HfZr5N5 [C2/m], Ni_{i}; r²SCAN; single-atom nickel binding energy in the host: -1.19 eV; relaxation volume of one Ni interstitial: 9.8 Å^3; change in total magnetization of the cell upon insertion of one Ni atom: 0.00 μB
Mn2Fe(CN)6 [P-31m], Ni_{i}; r²SCAN; single-atom nickel binding energy in the host: -1.19 eV; relaxation volume of one Ni interstitial: 3.4 Å^3; change in total magnetization of the cell upon insertion of one Ni atom: 0.00 μB
Hf4N5 [I4/m], Ni_{i}; r²SCAN; single-atom nickel binding energy in the host: -0.84 eV; relaxation volume of one Ni interstitial: 2.6 Å^3; change in total magnetization of the cell upon insertion of one Ni atom: 0.00 μB
YAl3N4 [Cm], Ni_{i}; r²SCAN (remark: with the framework broken); single-atom nickel binding energy in the host: -1.75 eV
Ni7PdSi8 [P-1], interstitial Ni; r²SCAN; single-atom nickel binding energy in the host: -0.26 eV; relaxation volume of one Ni interstitial: 12.0 Å^3; change in total magnetization of the cell upon insertion of one Ni atom: 0.00 μB
Sr2AuGe2 [C2/m], Ni_{i}; r²SCAN; single-atom nickel binding energy in the host: -0.73 eV; relaxation volume of one Ni interstitial: 7.9 Å^3; change in total magnetization of the cell upon insertion of one Ni atom: 0.00 μB
YRh4Ge6 [I-42m], interstitial Ni; r²SCAN; single-atom nickel binding energy in the host: 0.06 eV; relaxation volume of one Ni interstitial: 3.9 Å^3; change in total magnetization of the cell upon insertion of one Ni atom: 0.00 μB
Sc2Rh6P [Fm-3m], interstitial Ni; r²SCAN; single-atom nickel binding energy in the host: -2.32 eV; relaxation volume of one Ni interstitial: 12.8 Å^3; change in total magnetization of the cell upon insertion of one Ni atom: 0.00 μB
ZrMoN [P4/nmm], Ni_{i}; r²SCAN; single-atom nickel binding energy in the host: -5.02 eV; relaxation volume of one Ni interstitial: 15.1 Å^3; change in total magnetization of the cell upon insertion of one Ni atom: 0.00 μB
ZrAl4C4 [P-3m1], Ni_{i}; r²SCAN; single-atom nickel binding energy in the host: -1.56 eV; relaxation volume of one Ni interstitial: 5.1 Å^3; change in total magnetization of the cell upon insertion of one Ni atom: 0.00 μB
perovskite GdGaO3, Ni_{i}; r²SCAN (remark: with the framework broken); single-atom nickel binding energy in the host: -4.37 eV
Nb4O5 [P4_2/nmc], Ni_{i}; r²SCAN; single-atom nickel binding energy in the host: -3.39 eV; relaxation volume of one Ni interstitial: 8.9 Å^3; change in total magnetization of the cell upon insertion of one Ni atom: 0.00 μB
Sc2Ti2N3 [C2/m], interstitial Ni; r²SCAN; single-atom nickel binding energy in the host: -2.10 eV; relaxation volume of one Ni interstitial: 9.6 Å^3; change in total magnetization of the cell upon insertion of one Ni atom: 0.00 μB